DFT results

Ga3Co20B6 in Fm-3m / r2SCAN / magnetic moment per atom 0.81 μB/atom
Cu2SrO4 in Ibam / r2SCAN+U / magnetic moment per atom 0.00 μB/atom
AlGaLa2O6 in R-3 / r2SCAN / magnetic moment per atom 0.00 μB/atom
CaCl2-type CaBr2 / HSE06 / magnetic moment per atom 0.00 μB/atom
BaYHfN3 in C2/c / HSEsol / magnetic moment per atom 0.00 μB/atom
Bi2ZnHfCs4Te2 in Pccm / r2SCAN / magnetic moment per atom 0.00 μB/atom
Pd9Mn2Sc in P4/mmm / r2SCAN / magnetic moment per atom 0.00 μB/atom
layered RhLiO2 / r2SCAN / magnetic moment per atom 0.00 μB/atom
CoLaGe in P4/nmm / r2SCAN / magnetic moment per atom 0.00 μB/atom
keutschite (Cu2AgAsS4) / HSE06 / magnetic moment per atom 0.00 μB/atom
Mo11Zn5Na6N22 in P3m1 / PBEsol / magnetic moment per atom 0.00 μB/atom
CdAg2SiTeS3 in Cm / r2SCAN / magnetic moment per atom 0.00 μB/atom
TiP2O7 in Pc / r2SCAN+rVV10 / magnetic moment per atom 0.00 μB/atom
Ni5Si2B in I4/mcm / r2SCAN / magnetic moment per atom 0.00 μB/atom
SiTe2O8 in P21 / HSE06 / magnetic moment per atom 0.00 μB/atom
Be4MgBa in P6/mmm / PBEsol / magnetic moment per atom 0.00 μB/atom
AlAg3BaSi in P-6m2 / PBEsol / magnetic moment per atom 0.00 μB/atom
Mo2Os2N in R-3m / vdW-DF-cx / magnetic moment per atom 0.00 μB/atom
IrTe2 in P-3m1 / rev-vdW-DF2 / magnetic moment per atom 0.00 μB/atom
ScHf3B2BiS in P3m1 / r2SCAN / magnetic moment per atom 0.00 μB/atom
MgK2Sb in P4/nmm / PBEsol / magnetic moment per atom 0.00 μB/atom
PtSr4As2 in I-42d / r2SCAN / magnetic moment per atom 0.00 μB/atom
ScLiS2 in P63mc / r2SCAN+rVV10 / magnetic moment per atom 0.00 μB/atom
KBaBiWO6 in Cm / r2SCAN / magnetic moment per atom 0.00 μB/atom
In7Ni9Se4 in R-3m / r2SCAN+rVV10 (remark: the magnetic order is undecided) / magnetic moment per atom 0.04 μB/atom
NbFeBiNaO6 in R3 / r2SCAN+U / magnetic moment per atom 0.00 μB/atom
Zr7TiNi4 in Imma / r2SCAN / magnetic moment per atom 0.00 μB/atom
Ga2MgTe4 in P-42m / r2SCAN+rVV10 / magnetic moment per atom 0.00 μB/atom
SiC3 in F-43m / r2SCAN / magnetic moment per atom 0.00 μB/atom
TiMg2O3 in P-3m1 / r2SCAN / magnetic moment per atom 0.00 μB/atom
MgNaP7 in P213 / r2SCAN+rVV10 / magnetic moment per atom 0.00 μB/atom
Hf2TiO6 in C2/c / r2SCAN / magnetic moment per atom 0.00 μB/atom